Calculated properties

Formula & Case & Method & Remark & Result \\
\hline
amorphous Ga-Zn oxide (Ga:Zn = 1:1) & Zn atom (neighbours O at 1.91, 2.00, 2.05 and 2.16 Å; H at 1.76 Å; nearest metal Zn at 2.88 Å; 1.76 Å from the defect) at interstitial H (charge 0; as H on metal; nearest metals Zn at 1.8 Å, Zn at 1.9 Å, Ga at 2.5 Å, Ga at 3.2 Å and Zn at 3.5 Å) & r²SCAN & a learned potential made the glass; the structure isn't a minimum in HSE06; this form is never the stable one in HSE06 & net s spin on the atom (in its PAW sphere) -0.008 electrons; net p spin on the atom (in its PAW sphere) 0.007 electrons; net d spin on the atom (in its PAW sphere) 0.063 electrons \\
In-Ga-Zn oxide (amorphous, 1:4:1 metal atomic ratio) & O atom (neighbours Ga at 1.84 Å (which has 4 O), Ga at 1.89 Å (3 O), In at 2.13 Å (6 O); 3.03 Å from the defect) at an O vacancy (charge +1; the missing O was bonded to 1 In and 2 Ga; nearest metals Ga at 1.8 Å, Ga at 2.0 Å, In at 3.1 Å, Ga at 3.2 Å and Zn at 3.3 Å) & LAK on r2SCAN geometries & a learned potential made the glass; this form is never the stable one in HSE06 & net s spin on the atom (in its PAW sphere) 0.007 electrons; net p spin on the atom (in its PAW sphere) 0.064 electrons \\
amorphous In-Zn oxide (In:Zn = 1:5) & H atom (neighbours Zn at 1.81 Å (which has 4 O), In at 2.05 Å (5 O); nearest O at 2.29 and 2.46 Å) with the most spin in its sphere at interstitial H (charge 0; as H on metal; nearest metals Zn at 1.8 Å, In at 2.0 Å, Zn at 2.8 Å, Zn at 2.9 Å and Zn at 3.0 Å) & HSE06 on r2SCAN geometries & a learned potential made the glass; the structure isn't a minimum in HSE06; this form is never the stable one in HSE06 & net s spin on the atom (in its PAW sphere) 0.250 electrons \\
a-InGaZnO₄ cooled at a rate of 270 × 10¹² K/s & O atom (neighbours Ga at 1.87 Å (which has 3 O), In at 2.09 Å (5 O), In at 2.13 Å (6 O); 2.33 Å from the defect) at an O vacancy (charge +1; the missing O was bonded to 2 In and 1 Ga; nearest metals Ga at 1.3 Å, In at 2.3 Å, In at 3.0 Å, Zn at 3.1 Å and Zn at 3.6 Å) & r²SCAN & a learned potential made the glass; it may ionize in a larger cell; this form is never the stable one in HSE06 & net s spin on the atom (in its PAW sphere) 0.007 electrons; net p spin on the atom (in its PAW sphere) 0.034 electrons \\
a-GaZnO (Ga:Zn = 5:1) & Ga atom (neighbours O at 1.82, 1.84, 1.85 and 1.88 Å; nearest metal Ga at 3.05 Å; 4.55 Å from the defect) at an O vacancy (charge +1; the missing O was bonded to 2 Ga and 1 Zn; nearest metals Ga at 1.5 Å, Zn at 2.3 Å, Ga at 2.4 Å, Ga at 3.0 Å and Zn at 3.5 Å) & r²SCAN & a learned potential made the glass; this form is never the stable one in HSE06 & net s spin on the atom (in its PAW sphere) 0.003 electrons; net p spin on the atom (in its PAW sphere) 0.004 electrons; net d spin on the atom (in its PAW sphere) 0.001 electrons \\
In-Ga-Zn oxide (amorphous, 2:3:1 metal atomic ratio) & In atom (neighbours O at 2.09, 2.12, 2.18, 2.19 and 2.26 Å; nearest metal Ga at 3.09 Å; 4.0 Å from the defect) at an O vacancy (charge +1; the missing O was bonded to 1 In, 2 Ga and 1 Zn; nearest metals Ga at 1.8 Å, Ga at 2.3 Å, In at 2.3 Å, Zn at 2.8 Å and Ga at 3.4 Å) & HSE06 on r2SCAN geometries & a learned potential made the glass; this form is never the stable one in HSE06 & net s spin on the atom (in its PAW sphere) 0.002 electrons; net p spin on the atom (in its PAW sphere) 0.000 electrons; net d spin on the atom (in its PAW sphere) 0.000 electrons \\
In-Ga-Zn oxide (amorphous, 2:1:2 metal atomic ratio) & In atom (neighbours O at 2.08, 2.09, 2.13, 2.27 and 2.33 Å; nearest metal Zn at 2.93 Å; 2.43 Å from the defect) at an O vacancy (charge +1; the missing O was bonded to 3 In and 1 Ga; nearest metals Ga at 1.8 Å, In at 2.4 Å, In at 2.4 Å, In at 2.5 Å and Ga at 3.6 Å) & r²SCAN & a learned potential made the glass; this form is never the stable one in HSE06 & net s spin on the atom (in its PAW sphere) 0.001 electrons; net p spin on the atom (in its PAW sphere) 0.002 electrons; net d spin on the atom (in its PAW sphere) 0.003 electrons \\
In-Ga-Zn oxide (amorphous, 1:1:4 metal atomic ratio) & O atom (neighbours Ga at 1.83 Å (which has 3 O), Zn at 1.94 Å (4 O), Zn at 1.99 Å (4 O), In at 2.53 Å (5 O); 2.96 Å from the defect) at an O vacancy (charge +1; the missing O was bonded to 1 Ga and 2 Zn; nearest metals Ga at 1.7 Å, Zn at 1.9 Å, Zn at 2.8 Å, Ga at 3.3 Å and Zn at 3.4 Å) & HSE06 on r2SCAN geometries & a learned potential made the glass; this form is never the stable one in HSE06 & net s spin on the atom (in its PAW sphere) 0.004 electrons; net p spin on the atom (in its PAW sphere) 0.058 electrons \\
In-Ga-Zn oxide (amorphous, 1:2:1 metal atomic ratio) & Ga atom (neighbours O at 1.80, 1.90, 1.92, 2.02 and 2.20 Å; H at 2.19 Å; nearest metal In at 2.99 Å; 2.19 Å from the defect) at interstitial H (charge 0; as H on metal; nearest metals Zn at 1.8 Å, Ga at 2.2 Å, In at 3.2 Å, In at 3.3 Å and Ga at 3.3 Å) & r²SCAN & a learned potential made the glass; the structure isn't a minimum in HSE06; this form is never the stable one in HSE06 & net s spin on the atom (in its PAW sphere) -0.006 electrons; net p spin on the atom (in its PAW sphere) -0.003 electrons; net d spin on the atom (in its PAW sphere) 0.010 electrons \\
a-InGaO (In:Ga = 1:1) & In atom (neighbours O at 2.05, 2.06, 2.16, 2.25 and 2.42 Å; nearest metal Ga at 3.04 Å; 2.44 Å from the defect) at an O vacancy (charge +1; the missing O was bonded to 3 In; nearest metals In at 2.0 Å, In at 2.0 Å, In at 2.4 Å, Ga at 3.2 Å and In at 3.5 Å) & LAK on r2SCAN geometries & a learned potential made the glass; this form is never the stable one in HSE06 & net s spin on the atom (in its PAW sphere) 0.006 electrons; net p spin on the atom (in its PAW sphere) 0.000 electrons; net d spin on the atom (in its PAW sphere) 0.001 electrons \\
In-Ga-Zn oxide (amorphous, 1:3:2 metal atomic ratio) & H atom (neighbours Zn at 1.64 Å (which has 3 O), Ga at 1.80 Å (4 O); nearest O at 2.51 and 2.56 Å) at an O vacancy holding one H (charge 0; as H on metal; the missing O was bonded to 1 In, 1 Ga and 2 Zn; nearest metals Ga at 1.6 Å, Zn at 1.9 Å, In at 2.6 Å, Zn at 2.6 Å and Zn at 3.6 Å) & HSE06 on r2SCAN geometries & a learned potential made the glass; it may ionize in a larger cell; this form is never the stable one in HSE06 & net s spin on the atom (in its PAW sphere) 0.002 electrons \\
amorphous In-Ga oxide (In:Ga = 2:1) & In atom (neighbours O at 2.12, 2.14, 2.15, 2.16 and 2.25 Å; nearest metal In at 3.21 Å; 4.45 Å from the defect) at an O vacancy (charge +1; the missing O was bonded to 2 In and 1 Ga; nearest metals In at 1.8 Å, In at 2.1 Å, Ga at 2.6 Å, Ga at 3.2 Å and Ga at 3.4 Å) & r²SCAN & a learned potential made the glass; this form is never the stable one in HSE06 & net s spin on the atom (in its PAW sphere) 0.003 electrons; net p spin on the atom (in its PAW sphere) -0.001 electrons; net d spin on the atom (in its PAW sphere) 0.001 electrons \\
In-Ga-Zn oxide (amorphous, 5:1:6 metal atomic ratio) & In atom (neighbours O at 2.10, 2.11, 2.12, 2.14 and 2.18 Å; nearest metal Zn at 2.96 Å; 4.4 Å from the defect) at an O vacancy (charge +1; the missing O was bonded to 1 In and 3 Zn; nearest metals Zn at 1.8 Å, In at 2.0 Å, Zn at 2.5 Å, Zn at 2.8 Å and Zn at 3.7 Å) & r²SCAN & a learned potential made the glass; it may ionize in a larger cell; this form is never the stable one in HSE06 & net s spin on the atom (in its PAW sphere) 0.002 electrons; net p spin on the atom (in its PAW sphere) 0.000 electrons; net d spin on the atom (in its PAW sphere) 0.000 electrons \\
Ga₂O₃ with an amorphous structure & Ga atom (neighbours O at 1.83, 1.85, 1.92 and 1.97 Å; nearest metal Ga at 2.85 Å; 4.82 Å from the defect) at an O vacancy holding one H (charge 0; as H on metal; the missing O was bonded to 3 Ga; nearest metals Ga at 1.9 Å, Ga at 2.0 Å, Ga at 2.4 Å, Ga at 3.4 Å and Ga at 3.6 Å) & LAK on r2SCAN geometries & a learned potential made the glass; it may ionize in a larger cell; this form is never the stable one in HSE06 & net s spin on the atom (in its PAW sphere) 0.018 electrons; net p spin on the atom (in its PAW sphere) 0.006 electrons; net d spin on the atom (in its PAW sphere) 0.001 electrons \\
a-GaZnO (Ga:Zn = 1:2) & Ga atom (neighbours O at 1.86, 1.88 and 1.94 Å; nearest metal Zn at 3.17 Å; 1.72 Å from the defect) with the most spin in its sphere at an O vacancy (charge +1; the missing O was bonded to 2 Ga and 2 Zn; nearest metals Ga at 1.7 Å, Zn at 2.4 Å, Zn at 2.7 Å, Ga at 2.9 Å and Zn at 3.3 Å) & LAK on r2SCAN geometries & a learned potential made the glass; it may ionize in a larger cell; this form is never the stable one in HSE06 & net s spin on the atom (in its PAW sphere) 0.190 electrons; net p spin on the atom (in its PAW sphere) 0.118 electrons; net d spin on the atom (in its PAW sphere) -0.005 electrons \\
a-GaZnO (Ga:Zn = 1:5) & Zn atom (neighbours O at 1.90, 1.97 and 1.99 Å; nearest metal Zn at 2.90 Å; 1.99 Å from the defect) with the most spin in its sphere at an O vacancy (charge +1; the missing O was bonded to 4 Zn; nearest metals Zn at 2.0 Å, Zn at 2.0 Å, Zn at 2.1 Å, Zn at 2.2 Å and Zn at 2.8 Å) & LAK on r2SCAN geometries & a learned potential made the glass; it may ionize in a larger cell; this form is never the stable one in HSE06 & net s spin on the atom (in its PAW sphere) 0.031 electrons; net p spin on the atom (in its PAW sphere) 0.026 electrons; net d spin on the atom (in its PAW sphere) 0.007 electrons \\